DFT results

HfFe2Ge (Fm-3m, No. 225) by LDA (remark: doubtful: the gap is so narrow that the bands may be crossed or inverted) -> theoretical smallest direct gap 0.068 eV
La2SSe2 (C2/m) by CAM-B3LYP -> theoretical smallest direct gap 5.561 eV
Cu6SnMoS8 (F-43m) by r2SCAN -> theoretical smallest direct gap 0.835 eV
SrTaNO2 (Pmc21, No. 26) by PBEsol -> theoretical smallest direct gap 1.062 eV [lab value: SrTaNO2 (I4/mcm): band gap = 2.1 eV]